Simulation summary

LaMgHg (P-62m); r2SCAN+rVV10; E_f -0.49 eV atom⁻¹
K2P2S6 (#71); DFT (r2SCAN); E_f -0.79 eV atom⁻¹
Hf2Re3Mn (#194); DFT (r2SCAN); E_f -0.44 eV atom⁻¹
CrRh18Zn10B8 (P4/mbm); DFT (r2SCAN); E_f -0.44 eV atom⁻¹